First-principles data

formula & symmetry & system & method & remark & result \\
\hline
am-InGaZnO$_4$ & - & O atom (bonded to 1 In, 1 Ga and 2 Zn; 2.71 Å from the defect) at an O vacancy holding one H (charge -1; as H on metal; the missing O was bonded to 1 Ga and 2 Zn; nearest metals Ga at 1.8 Å, Zn at 2.1 Å, In at 2.5 Å, Zn at 3.0 Å and Zn at 3.4 Å) & r2SCAN & not checked against measurements; a learned potential made the glass; metals trap two of the electrons, and in HSE06 such forms are almost never as stable as charge +1; includes a lasting rearrangement of the glass; without the cell's charged background, about 0.2 eV higher per unit of positive charge; with the core hole its sign may differ & initial-state contribution to the O 1s binding energy shift from the average over O atoms in the defect-free film 0.72 eV; initial-state ΔBE(O 1s) vs. the same atom without the defect 0.18 eV \\
Br/Si(100)-(2×1) at 1 ML coverage (one Br on each dimerized Si) & - & band of the Si-Br stretch of Br bonded to Si (mixed with the motion of the slab's own bonds; 8 modes per cell), 1.2 nm² supercell & r2SCAN+rVV10 & less sure, as it couples to atoms that were held & relative contribution of the named vibration to the band 68 % \\
Sn-doped Σ13 (510)[001] symmetric tilt grain boundary of bcc Mo & - & replacing Mo, 1.32 solute atoms per nm² & PBEsol + Landauer transport & the same calculation in r2SCAN missed its lab check on pure metals' clean boundaries; may not be converged & solute-induced increase in specific grain boundary resistance 0.193 fΩ m²; specific resistance 0.753 fΩ m²; mean probability of electron backscattering at the interface 48.9 %; Landauer conductance divided by cross-sectional area 0.6496 ×10¹⁵ S/m² \\
TiF$_4$ adsorbate on a substrate-free MoS$_2$ monolayer & - & molecularly adsorbed at 0.72 per nm² & r2SCAN+rVV10 & - & adsorbate net charge from Bader analysis -0.05 e; adsorption-induced vacuum level shift 0.17 eV \\
SiOCN (amorphous, 11 at% H, model formula Si$_{40}$O$_{40}$N$_{18}$C$_{10}$H$_{14}$) & - & one Kr atom, single-cell bottleneck in a ring containing 7 silicon, 2 nitrogen and 5 oxygen atoms, center-to-nearest-atom distance 1.83 Å in the pristine glass, closest approach 2.57 Å between Kr and O & transition-state theory on r2SCAN+rVV10 & not checked against measurements; the glass is a bond-switching model; uncertain by an order of magnitude or more; a real film may be far more permeable & base-10 logarithm of the gas permeability of that cell in mol/(m·s·Pa) at 200 °C in the dilute limit -51.4; base-10 logarithm of the gas permeability of that cell in mol/(m·s·Pa) at 400 °C in the dilute limit -40.5 \\
clean Ru(0001) & - & C atom (in C8H10ORu; bonded to 2 H, C and Ru) of reacted RuCpEt(CO)2 (split into C8H10ORu (on Ru) and CO (on Ru)), adsorbate coverage of 0.99 per nm² & r2SCAN on r2SCAN+rVV10 geometries & other products may be lower & Bader charge on C in the ground state -0.14 e; q$_{Bader}$(C) with the core hole (hole charge included) -1.03 e; ΔN$_{Bader}$ of the adsorbate (core-hole state minus ground state, overestimates charge transfer) 0.73 \\
4H-CSi & P6$_3$mc & silicon–carbon divacancy (VSi–VC), 4H polytype, charge -1, spin 1/2, on the quasi-cubic site of C and the quasi-cubic site of Si, about Cs symmetry, nucleus: Si with 4 C at 1.81 to 1.91 Å, 3.67 Å from the atom with the most spin, mean of 2 alike & HSE06 & the isotropic part lacks core polarization & isotropic hyperfine interaction with the ²⁹Si nucleus 5.46 MHz; ²⁹Si anisotropic hyperfine parameter b (with A∥ = a + 2b) -0.20 MHz \\
Hf(NEt2)4 adsorbed on amorphous SiO2 with 4.1 Si-CH3 per nm² & - & molecularly adsorbed at 0.34 per nm² & ωB97M-V//r2SCAN+rVV10 & not checked against measurements; one small patch, and a learned potential made the glass & adsorption energy, defined as E(adsorbate/surface) − E(surface) − E(free adsorbate) -0.97 eV \\